Formula & Space group & Case & Method & Remark & Result \\
\hline
Al2AsEuGa & P3m1, trigonal & Al-site Si (7-fold site), on 1 of 12 sublattice sites & DFT-PBEsol & - & total spin moment ms of the cell 41.54 μ_B; largest single-site spin moment (m_max) 6.683 μ_B \\
fcc chromium dihydride & - & Cr-site Hf, on 1 of 8 sublattice sites & DFT-PBE & not the ground state; doubtful & total spin moment ms of the cell 7.332 μ_B \\
CaSe2Te2Y2 & P2/m, monoclinic & Se-site As, on 1 of 8 sublattice sites & DFT-PBEsol & - & total spin moment ms of the cell 0.999 μ_B; largest single-site spin moment (m_max) 0.257 μ_B \\
thortveitite-type indium disilicate & - & O-site N (site 2 of 3), 4.76% N doping & DFT (LDA) & - & total spin moment ms of the cell 1 μ_B; largest single-site spin moment (m_max) 0.447 μ_B \\
HgK4P2 & R-3m, rhombohedral & neutral missing Hg atom, 28 atoms per supercell & PBE+D3(BJ) & - & total spin moment ms of the cell 2 μ_B; largest single-site spin moment (m_max) 0.690 μ_B \\
La3FeO6 & R3 & P substituting for O (next to 1 Fe and 3 La), 1 in 18 & DFT-r2SCAN & - & total spin moment ms of the cell 14 μ_B; largest single-site spin moment (m_max) 3.783 μ_B \\
Cd3S5SeZn3 & P3m1, trigonal & S-site Bi (site 3 of 5), on 1 of 15 sublattice sites & PBE+D3(BJ) & doubtful: the moment doesn't fit the electron count, so bands are partly filled on this k-mesh & total spin moment ms of the cell 0.753 μ_B; largest single-site spin moment (m_max) 0.154 μ_B \\
ZnSiO3 (zinc metasilicate) & C2/m, monoclinic & neutral interstitial O, 30 atoms per supercell & DFT (LDA) & - & total spin moment ms of the cell 2 μ_B; largest single-site spin moment (m_max) 0.995 μ_B \\
ordered Mg0.25Zn0.75O & P3m1, trigonal & neutral missing Zn atom (site 1 of 3), 32 atoms per supercell & DFT (LDA) & doubtful: the moment doesn't fit the electron count, so bands are partly filled on this k-mesh & total spin moment ms of the cell 1.776 μ_B; largest single-site spin moment (m_max) 0.364 μ_B \\
Ge2NbO8Y & I-4, tetragonal & neutral interstitial Nb, 24 atoms per supercell & vdW-DF-cx & doubtful: the moment doesn't fit the electron count, so bands are partly filled on this k-mesh & total spin moment ms of the cell 0.881 μ_B; largest single-site spin moment (m_max) 0.304 μ_B \\
ZnSnAs2 (zinc tin arsenide) & P3m1, trigonal & neutral missing Zn atom, 36 atoms per supercell & HSE06@PBE & - & total spin moment ms of the cell 0.000 μ_B; largest single-site spin moment (m_max) 0.000 μ_B \\
SSeSn & P3m1, trigonal & Sn-site Bi (next to 6 S), on 1 of 8 sublattice sites & r2SCAN+rVV10 & doubtful: the moment doesn't fit the electron count, so bands are partly filled on this k-mesh & total spin moment ms of the cell 0.555 μ_B; largest single-site spin moment (m_max) 0.050 μ_B \\
ordered Hf0.5Zr0.5S2 & P21/m, monoclinic & Zr-site In, on 1 of 4 sublattice sites & DFT-PBEsol & doubtful: the moment doesn't fit the electron count, so bands are partly filled on this k-mesh & total spin moment ms of the cell 0.611 μ_B; largest single-site spin moment (m_max) 0.127 μ_B \\
CaHF (calcium hydride fluoride) & F-43m, cubic & Ca-site La, on 1 of 8 sublattice sites & DFT (LDA) & - & total spin moment ms of the cell 0.995 μ_B; largest single-site spin moment (m_max) 0.123 μ_B \\
Sn2TiGeSe8 & P-4 & Ga substituting for Sn, 1 in 4 & DFT-PBE & - & total spin moment ms of the cell 0.990 μ_B; largest single-site spin moment (m_max) 0.115 μ_B \\
Sb2O5 (antimony(V) oxide) & Cmcm, orthorhombic & O-site N (site 3 of 3), on 1 of 30 sublattice sites & PBE+D3(BJ) & - & total spin moment ms of the cell 1 μ_B; largest single-site spin moment (m_max) 0.626 μ_B \\